Crystal  Space group  System  Method  Remark  Result
anatase (titanium dioxide)  -  N replacing O (N_O), net spin 0 μB at charge +1 and 1 μB at charge 0, in a metastable form at charge +1  r2SCAN  one charge is never the lowest (negative U); a lower electronic state was found; such values missed their lab check  emission FWHM at 0 K for electron capture in charge state +1 0.52 eV
wurtzite AlN  P63mc  C on N's site next to a vacancy of Al, net spin 0 μB at charge 0 and 1 μB at charge -1, in a metastable form at charge 0  r2SCAN  one charge is never the lowest (negative U); the same atoms are lower as another defect; a lower electronic state was found; such values missed their lab check  emission FWHM at 0 K for electron capture in charge state 0 0.41 eV
hexagonal lanthana  -  Co replacing La (Co_La), net spin 2 μB at charge -2 and 1 μB at charge -3  r2SCAN  it has rearranged away from the named sites; the host also self-traps holes; such values missed their lab check  emission FWHM at 0 K for hole capture in charge state -3 0.46 eV
InGaZnO4  P2/m  Sn on Ga's site next to a vacancy of Zn, with its cations ordered, net spin 1 μB at charge 0 and 0 μB at charge -1  HISS  one charge is never the lowest (negative U); such values missed their lab check  emission FWHM at 0 K for electron capture in charge state 0 0.54 eV
zinc-blende ZnSe  -  Cu replacing Zn (Cu_Zn), net spin 1 μB at charge 0 and 0 μB at charge -1  DD-r2SCAN  such values missed their lab check  emission FWHM at 0 K for electron capture in charge state 0 0.15 eV; emission FWHM at 0 K for hole capture in charge state -1 0.14 eV
c-silicon  -  Al–Al defect pair (Al_Si–Al_Si), net spin 0 μB at charge 0 and 1 μB at charge -1  DD-r2SCAN  such values missed their lab check  emission FWHM at 0 K for electron capture in charge state 0 0.22 eV; emission FWHM at 0 K for hole capture in charge state -1 0.14 eV
monoclinic hafnia  -  Ti–N defect pair (Ti_Hf–N_i), net spin 0 μB at charge -1 and 1 μB at charge -2, in a metastable form at charge -1  HSE06  one charge is never the lowest (negative U); the host also self-traps holes; such values missed their lab check  emission FWHM at 0 K for hole capture in charge state -2 0.53 eV
α-gallium nitride  -  Ta interstitial (Ta_i), net spin 0 μB at charge +5 and 1 μB at charge +4  r2SCAN  the same atoms are lower as another defect; an unsure charge correction; such values missed their lab check  emission FWHM at 0 K for electron capture in charge state +5 0.40 eV
bixbyite indium(III) oxide  -  Ru replacing In (Ru_In), on the In site with 6 O neighbours at a mean 2.18 Å, net spin 3 μB at charge +2 and 2 μB at charge +1  HSE06  the host also self-traps holes; such values missed their lab check  emission FWHM at 0 K for hole capture in charge state +1 0.45 eV
zircon-type hafnium silicate  -  Mn replacing Hf (Mn_Hf), net spin 4 μB at charge +1 and 3 μB at charge 0  HSE06  the spin is unsure; such values missed their lab check  emission FWHM at 0 K for electron capture in charge state +1 0.59 eV
diamond (carbon)  -  Tc at a substitutional site (Tc_C), net spin 2 μB at charge +1 and 1 μB at charge 0  HSE06  such values missed their lab check  emission FWHM at 0 K for electron capture in charge state +1 0.14 eV; emission FWHM at 0 K for hole capture in charge state 0 0.14 eV
monoclinic zirconium dioxide  -  Ir replacing Zr (Ir_Zr), net spin 1 μB at charge -4 and 0 μB at charge -5  r2SCAN  it has rearranged away from the named sites; one charge is never the lowest (negative U); the host also self-traps holes; such values missed their lab check  emission FWHM at 0 K for hole capture in charge state -5 0.46 eV
sapphire (aluminum oxide)  -  Mn replacing Al (Mn_Al), net spin 3 μB at charge +1 and 4 μB at charge 0  HSE06  such values missed their lab check  emission FWHM at 0 K for hole capture in charge state 0 0.73 eV
HZO  Pc, monoclinic  missing Hf atom (v_Hf), net spin 1 μB at charge -3 and 0 μB at charge -4  HSE06  one charge is never the lowest (negative U); such values missed their lab check  emission FWHM at 0 K for electron capture in charge state -3 0.61 eV
β-gallium(III) oxide  -  Be–vacancy defect pair (Be_Ga–v_O), on the Ga site with 4 O neighbours at a mean 1.84 Å and the O site with 3 Ga neighbours at a mean 1.91 Å, net spin 1 μB at charge 0 and 0 μB at charge -1, in a metastable form at charge -1  HSE06  one charge is never the lowest (negative U); the host also self-traps holes; such values missed their lab check  emission FWHM at 0 K for hole capture in charge state -1 0.55 eV
rutile SnO2  P42/mnm  Pt on Sn's site, net spin 1 μB at charge +1 and 0 μB at charge 0  DD-r2SCAN  such values missed their lab check  emission FWHM at 0 K for electron capture in charge state +1 0.53 eV
4H-silicon carbide  -  As–Cl defect pair (As_Si–Cl_C), on the hexagonal site of C and the hexagonal site of Si, net spin 0 μB at charge +2 and 1 μB at charge +1, in a metastable form at charge +2  HISS  depends on the cell's size; such values missed their lab check  emission FWHM at 0 K for hole capture in charge state +1 0.50 eV
C-type yttria  -  Sb replacing Y (Sb_Y), on the Y site with 6 O neighbours at a mean 2.28 Å, net spin 1 μB at charge +1 and 0 μB at charge 0  HSE06  one charge is never the lowest (negative U); the host also self-traps holes; such values missed their lab check  emission FWHM at 0 K for hole capture in charge state 0 0.53 eV
ceria (cerium dioxide)  -  missing O atom (v_O), net spin 0 μB at charge +2 and 1 μB at charge +1  r2SCAN  depends on the cell's size; such values missed their lab check  emission FWHM at 0 K for hole capture in charge state +1 0.27 eV
B1 magnesium oxide  -  Ag replacing Mg (Ag_Mg), net spin 1 μB at charge +2 and 2 μB at charge +1  HSE06  such values missed their lab check  emission FWHM at 0 K for electron capture in charge state +2 0.75 eV
beta-Si3N4  P63/m  O on N's site next to a vacancy of N, on the N site with 3 Si neighbours at a mean 1.73 Å and the N site with 3 Si neighbours at a mean 1.74 Å, net spin 0 μB at charge -2 and 1 μB at charge -3  r2SCAN  such values missed their lab check  emission FWHM at 0 K for hole capture in charge state -3 0.55 eV
tetragonal SrTiO3  I4/mcm  Cr on Ti's site, net spin 0 μB at charge +2 and 1 μB at charge +1  HISS  the same atoms are lower as another defect; depends on the cell's size; may include a distortion of the host itself; such values missed their lab check  emission FWHM at 0 K for electron capture in charge state +2 0.58 eV
cubic boron arsenide  -  As-on-B antisite (As_B), net spin 1 μB at charge +1 and 0 μB at charge 0  HISS  such values missed their lab check  emission FWHM at 0 K for electron capture in charge state +1 0.10 eV; emission FWHM at 0 K for hole capture in charge state 0 0.11 eV
zinc-blende SiGe  F-43m, cubic  Cu replacing Si (Cu_Si), an ordered alloy, net spin 0 μB at charge -1 and 1 μB at charge -2  DD-r2SCAN  the spin is unsure; such values missed their lab check  emission FWHM at 0 K for electron capture in charge state -1 0.08 eV; emission FWHM at 0 K for hole capture in charge state -2 0.07 eV